DFT results

compound, symmetry, case, method, vacuum work function [eV]
Ge3C, P63mc, "(10-10) surface, 6.2 Å film", PBEsol, 4.63